DFT results

Ba₃Sr₃As₄P₂ (P6̄2m) by r2SCAN+rVV10 and r2SCAN => strongest infrared line 199 cm-1, strongest infrared line's intensity 729 km/mol, total infrared intensity 2466 km/mol, highest polar longitudinal frequency 224 cm-1
Wadsley–Roth Nb₁₂WO₃₃ by r2SCAN => strongest infrared line 737 cm-1, strongest infrared line's intensity 14228 km/mol, total infrared intensity 106592 km/mol, highest polar longitudinal frequency 1008 cm-1
ScRhF₆ (R3̄) by r2SCAN => strongest infrared line 507 cm-1, strongest infrared line's intensity 1594 km/mol, total infrared intensity 3608 km/mol, highest polar longitudinal frequency 669 cm-1
W₃MoTe₈ (P6̄m2) by r2SCAN+rVV10 and r2SCAN => strongest infrared line 238 cm-1, strongest infrared line's intensity 272 km/mol, total infrared intensity 684 km/mol, highest polar longitudinal frequency 293 cm-1
γ-InSe by r2SCAN+rVV10 and r2SCAN => strongest infrared line 176 cm-1, strongest infrared line's intensity 226 km/mol, total infrared intensity 269 km/mol, highest polar longitudinal frequency 228 cm-1
Be₂SeS (I4̄2d) by r2SCAN => strongest infrared line 535 cm-1, strongest infrared line's intensity 1369 km/mol, total infrared intensity 2141 km/mol, highest polar longitudinal frequency 626 cm-1
TeSe (P1) by r2SCAN+rVV10 and r2SCAN => strongest infrared line 99 cm-1, strongest infrared line's intensity 58.0 km/mol, total infrared intensity 236 km/mol, highest polar longitudinal frequency 204 cm-1
ludwigite-type Ni₂AlO₂(BO₃) by r2SCAN+U and HSE06 => strongest infrared line 1280 cm-1, strongest infrared line's intensity 1326 km/mol, total infrared intensity 6809 km/mol, highest polar longitudinal frequency 1402 cm-1
Ba(O₂)₂ (P2₁/c) by r2SCAN and HSE06 => strongest infrared line 160 cm-1, strongest infrared line's intensity 96.9 km/mol, total infrared intensity 602 km/mol, highest polar longitudinal frequency 1216 cm-1
Sn₇GeO₁₆ (Immm) by r2SCAN => strongest infrared line 455 cm-1, strongest infrared line's intensity 5988 km/mol, total infrared intensity 18362 km/mol, highest polar longitudinal frequency 764 cm-1
SrBiO₃ (C2/c) by r2SCAN => strongest infrared line 416 cm-1, strongest infrared line's intensity 709 km/mol, total infrared intensity 5014 km/mol, highest polar longitudinal frequency 587 cm-1
CoBO3 (R-3c) by r2SCAN+U => strongest infrared line 1251 cm-1, strongest infrared line's intensity 2476 km/mol, total infrared intensity 3665 km/mol, highest polar longitudinal frequency 1358 cm-1
SrO₂ (C2/c) by r2SCAN => strongest infrared line 225 cm-1, strongest infrared line's intensity 207 km/mol, total infrared intensity 772 km/mol, highest polar longitudinal frequency 414 cm-1
Ba2FeO3F (P4/nmm) by r2SCAN+U and HSE06 => strongest infrared line 286 cm-1, strongest infrared line's intensity 2217 km/mol, total infrared intensity 4715 km/mol, highest polar longitudinal frequency 615 cm-1
LiSrGaN₂ (C2/m) by r2SCAN => strongest infrared line 341 cm-1, strongest infrared line's intensity 441 km/mol, total infrared intensity 4375 km/mol, highest polar longitudinal frequency 737 cm-1
Na₅Tb₄Si₄O₁₆F (I4̄) by r2SCAN => strongest infrared line 931 cm-1, strongest infrared line's intensity 3655 km/mol, total infrared intensity 17570 km/mol, highest polar longitudinal frequency 1038 cm-1
NaVSe2 (R-3m) by r2SCAN+U and HSE06 => strongest infrared line 184 cm-1, strongest infrared line's intensity 1309 km/mol, total infrared intensity 1516 km/mol, highest polar longitudinal frequency 292 cm-1
Bi₂NiAlO₆ (R3) by r2SCAN+U and HSE06 => strongest infrared line 293 cm-1, strongest infrared line's intensity 1203 km/mol, total infrared intensity 9009 km/mol, highest polar longitudinal frequency 650 cm-1
KSr₄(BO₃)₃ (Ama2) by r2SCAN => strongest infrared line 1246 cm-1, strongest infrared line's intensity 2809 km/mol, total infrared intensity 11235 km/mol, highest polar longitudinal frequency 1341 cm-1
Tl₂HgSiSe₄ (I4̄2m) by r2SCAN+rVV10 and r2SCAN => strongest infrared line 395 cm-1, strongest infrared line's intensity 619 km/mol, total infrared intensity 1857 km/mol, highest polar longitudinal frequency 415 cm-1
BaAg(CO3)2 (C2/c) by r2SCAN and HSE06 => strongest infrared line 1274 cm-1, strongest infrared line's intensity 3731 km/mol, total infrared intensity 9462 km/mol, highest polar longitudinal frequency 1549 cm-1
NaBa₃BiO₆ (R3̄c) by r2SCAN => strongest infrared line 267 cm-1, strongest infrared line's intensity 1123 km/mol, total infrared intensity 6809 km/mol, highest polar longitudinal frequency 552 cm-1
DyAgTe₂ (P4̄2₁m) by r2SCAN+rVV10 and r2SCAN => strongest infrared line 145 cm-1, strongest infrared line's intensity 273 km/mol, total infrared intensity 736 km/mol, highest polar longitudinal frequency 171 cm-1
bromapatite (Ca₅(PO₄)₃Br) by r2SCAN => strongest infrared line 1016 cm-1, strongest infrared line's intensity 4294 km/mol, total infrared intensity 13213 km/mol, highest polar longitudinal frequency 1122 cm-1
ZrRhBi (F-43m) by r2SCAN => strongest infrared line 192 cm-1, strongest infrared line's intensity 955 km/mol, total infrared intensity 976 km/mol, highest polar longitudinal frequency 226 cm-1
Co₂ScSnO₆ (R3) by r2SCAN+U and HSE06 => strongest infrared line 492 cm-1, strongest infrared line's intensity 2572 km/mol, total infrared intensity 7534 km/mol, highest polar longitudinal frequency 702 cm-1
La₂As₄O₉ (P1̄) by r2SCAN => strongest infrared line 605 cm-1, strongest infrared line's intensity 1482 km/mol, total infrared intensity 10912 km/mol, highest polar longitudinal frequency 832 cm-1
ScSnTaO₆ (P4₂nm) by r2SCAN => strongest infrared line 342 cm-1, strongest infrared line's intensity 3591 km/mol, total infrared intensity 11412 km/mol, highest polar longitudinal frequency 801 cm-1
SrV₄O₁₀ (Cm) by r2SCAN+U and HSE06 => strongest infrared line 486 cm-1, strongest infrared line's intensity 5487 km/mol, total infrared intensity 18272 km/mol, highest polar longitudinal frequency 1043 cm-1
MoO2-type TcO₂ by r2SCAN and HSE06 => strongest infrared line 447 cm-1, strongest infrared line's intensity 1203 km/mol, total infrared intensity 3751 km/mol, highest polar longitudinal frequency 840 cm-1
MoOCl₃ (P2₁/c) by r2SCAN+U+rVV10 and HSE06 => strongest infrared line 342 cm-1, strongest infrared line's intensity 210 km/mol, total infrared intensity 900 km/mol, highest polar longitudinal frequency 1058 cm-1
K-struvite (KMgPO₄·6H₂O) by r2SCAN+rVV10 and r2SCAN => strongest infrared line 3176 cm-1, strongest infrared line's intensity 4805 km/mol, total infrared intensity 34138 km/mol, highest polar longitudinal frequency 3527 cm-1